1. zinc-blende SnGe: GGA-PBE bulk modulus 43 GPa
2. 3R-copper indium oxide, under biaxial strain of +2% in the (0001) plane: revPBE energy relative to the unstrained cell 5.843 meV/atom, mean in-plane stress, positive in tension 3.005 GPa
3. PbInPtCu (space group F-43m): SCAN density of states within about 0.2 eV of the Fermi level 0.545 states/eV per atom, mean Fermi velocity 7.366 10⁵ m/s
4. InSc3YN5 (space group R3m): MACE-MPA-0+D3(BJ) (machine-learned potential) lowest optical phonon at the zone centre (negative if imaginary) 85.47 cm⁻¹
5. zinc tin trioxide (space group R32), under biaxial strain of +2.4% in the (0001) plane, other dimensions fixed: GGA-PBE (remark: doubtful) energy relative to the unstrained cell 14.74 meV/atom
6. NiIrGe (space group Amm2): r²SCAN density of states within about 0.2 eV of the Fermi level 0.628 states/eV per atom
7. CuPt-ordered AlGaAs2, at a pressure of 1 GPa: GGA-PBEsol (remark: without LO-TO splitting) highest zone-center phonon 364 cm⁻¹
8. GaInP2 (space group Pmn21), -2% axial strain in the [100] direction: HSE06@PBE calculated smallest direct gap 1.770 eV; vs measured: unstrained Ga0.5In0.5P (alloy, F-43m): band gap 1.9 eV (298 K, direct, disordered, lattice-matched to GaAs, spectroscopic ellipsometry)